First-principles data

triclinic C₄H₄GaI₃N₂ [P1̄, No. 2] / r2SCAN+D3(BJ) (remark: doubtful) / hole effective mass (harmonic mean over directions): 2.155 m_e
hexagonal UPdSn [P6/mmm, No. 191] / PET-OMat-S (machine-learned potential) / B0: 85 GPa
γ-tellurium(IV) oxide [P2₁2₁2₁, No. 19] / HSE06 / maximum first-shell O–neighbour separation r_max: 2.070 angstrom
tetragonal SnPb₉Si₂ [P4̄m2, No. 115] / r2SCAN / E_form: 0.27 eV/atom
monoclinic Co₆NiPd [Pm, No. 6], Pm order with 67% unlike pairs / HSE06 (remark: doubtful: the cells may be in different spin or electronic states, so their differences needn't come from the stated change) / density of states within about 0.4 eV of the Fermi energy: 0.306 states/eV per atom / spin polarization near the Fermi level: -25.46 % / maximum site-projected spin moment: 2.089 Bohr magnetons
orthorhombic Mg₂CuGaSe₄ [Ama2, No. 40] / PBEsol / E_form: -0.78 eV/atom
orthorhombic Sr₂Co₃O₃S₂ [Pbam, No. 55] / GAM (remark: not the ground state; doubtful: it includes the strain energy of another functional's geometry) / E_form: -0.93 eV/atom
trigonal ruthenium diselenide [P3̄m1, No. 164] / r2SCAN+D3(BJ) / volumetric mass density: 7.444 g/cm^3 / mean NN distance: 2.478 angstrom / unit-cell parameter a: 3.551 angstrom / c: 5.291 angstrom / minimum pair distance r_min around Ru sites: 2.478 angstrom; vs measured: RuSe2 (pyrite, Pa-3): density 8.25 g/cm³